Calculations on a Cl adatom on bare GaN(10-10) with r2SCAN+rVV10 yield a distance to the nearest Ga atom (at its lowest site) of 2.16 Å, a height above the clean surface's outermost atom (at its lowest site) of 2.18 Å, a Bader charge (at its lowest site) of -0.62 e and a magnitude of its Hirshfeld spin moment (at its lowest site) of 0.03 μB.